DFT results

r2SCAN+rVV10 gives MgCp2 adsorbed on dried amorphous SiO2, with strained, exposed Si and 1.4 free OH per nm² (undissociated, 0.69 molecules/nm²) (remark: partly dissociated, with a bond stretched by over 18%; one small patch, and a learned potential made the glass; the surface is metastable, as it has a lower form; at best metastable, as a reacted form is lower in r2SCAN+rVV10) a shortest adsorbate–surface Mg–O distance of 1.97 Å, a shortest adsorbate–surface C–Si distance of 1.95 Å, a largest-magnitude change in Mg-C bond length on adsorption (signed) of 1.146 Å, a largest-magnitude change in C-C bond length on adsorption (signed) of 0.065 Å and a largest-magnitude change in C-H bond length on adsorption (signed) of 0.017 Å.